DFT results

Within HSE, F5 O1 V2 in P1 is found to have a computed min. direct gap of 2.90 eV.
Cs4 Se9 Sn3 Sr1 in R3 was studied in HSE, where its computed min. direct gap equals 2.63 eV, its computed fundamental gap including spin–orbit effects equals 2.58 eV and its computed Eg^dir (with SOC) equals 2.58 eV.
Zr3SBr7 in P3m1 was studied in HSE, where its computed min. direct gap equals 1.48 eV.
Cl2 F1 Rb1 V1 in P4/mmm was studied in HSE, where its computed min. direct gap equals 3.84 eV.
Bi1 Cr1 O8 P2 in P-3m1 was studied in r²SCAN+U, where its computed min. direct gap equals 3.46 eV and its computed fundamental gap including spin–orbit effects equals 2.86 eV.
Pa6NpN12 in R-3 was studied in HSE, where its computed min. direct gap equals 2.86 eV.
Within HSE, B1 Ba3 O3 P1 in P63/mmc is found to have a computed min. direct gap of 2.52 eV and a computed fundamental gap including spin–orbit effects of 2.27 eV.
Within HSE, Sr3Br5Cl in P2/m is found to have a computed min. direct gap of 5.64 eV and a computed fundamental gap including spin–orbit effects of 5.58 eV.
Bi1 Br8 Hg2 Rb1 in P-1 was studied in r²SCAN+rVV10, where its computed min. direct gap equals 2.52 eV and its computed fundamental gap including spin–orbit effects equals 2.35 eV.
Ba2OAtF in C2/m was studied in HSE, where its computed min. direct gap equals 4.15 eV, its computed fundamental gap including spin–orbit effects equals 3.44 eV and its computed Eg^dir (with SOC) equals 3.45 eV.
Sb2 Se4 Sr1 in Cmcm was studied in HSE, where its computed min. direct gap equals 0.46 eV, its computed fundamental gap including spin–orbit effects equals 0.29 eV and its computed Eg^dir (with SOC) equals 0.29 eV.
H1 O24 P7 Ta2 Tl2 in P21/m was studied in r²SCAN, where its computed min. direct gap equals 3.67 eV and its computed fundamental gap including spin–orbit effects equals 3.42 eV.
Within HSE, As2 Ba1 O8 Ru1 in P-3 is found to have a computed min. direct gap of 1.93 eV.
Cs2 F5 Hf1 K1 O1 in I4mm was studied in HSE, where its computed min. direct gap equals 6.38 eV, its computed fundamental gap including spin–orbit effects equals 6.35 eV and its computed Eg^dir (with SOC) equals 6.35 eV.
Within r²SCAN, CsSbTeO6 in P312 is found to have a computed min. direct gap of 3.67 eV and a computed fundamental gap including spin–orbit effects of 3.47 eV.
Within HSE, Ag2 In2 S6 Sn1 in C2/m is found to have a computed min. direct gap of 1.86 eV, a computed fundamental gap including spin–orbit effects of 1.57 eV and a computed Eg^dir (with SOC) of 1.85 eV.
Within HSE, MgInNpCl6 in P-31c is found to have a computed min. direct gap of 3.85 eV.
Within r²SCAN+U, Cl6 Li2 U1 in P-31m is found to have a computed min. direct gap of 1.85 eV and a computed fundamental gap including spin–orbit effects of 1.49 eV.
Mg1 O20 P4 V4 in P-1 was studied in r²SCAN+U, where its computed min. direct gap equals 0.41 eV.
CsHgVCl6 in C2 was studied in HSE, where its computed min. direct gap equals 2.97 eV and its computed fundamental gap including spin–orbit effects equals 2.97 eV.
Br7 Hg2 Rb3 in Cmmm was studied in HSE, where its computed min. direct gap equals 1.68 eV, its computed fundamental gap including spin–orbit effects equals 0.66 eV and its computed Eg^dir (with SOC) equals 1.60 eV.
Within HSE, Mn1 S2 Zn1 in P3m1 is found to have a computed min. direct gap of 3.32 eV.
Nb9 O25 P1 in C2 was studied in HSE, where its computed min. direct gap equals 3.89 eV and its computed fundamental gap including spin–orbit effects equals 3.70 eV.
Within HSE, SrMn3Br8 in R-3m is found to have a computed min. direct gap of 4.47 eV.